DFT results

At the PBE0-1/3 level, TbNaS2 in No. 166 shows a net spin moment of 1.5 μB per atom.
According to r²SCAN, NbPtCu4 in F-43m (+1.2% biaxial strain in the (001) plane) has a D(E) averaged from about 0.2 eV below to about 0.2 eV above EF of 0.569 states/eV per atom, a strain energy per atom of 3.637 meV atom⁻¹ and an avg. in-plane stress (+ = tension) of 3.925 GPa.
At the PET-OMAD-S (machine-learned potential) level, Ru2LaSrSi2 in No. 99 shows a V/N of 21 Å³/atom.
At the LDA level, Hf3Te2 in No. 139 (+2.25% uniaxial strain along [100], other dimensions held) shows a D(E) averaged from about 0.2 eV below to about 0.2 eV above EF of 0.499 states/eV per atom.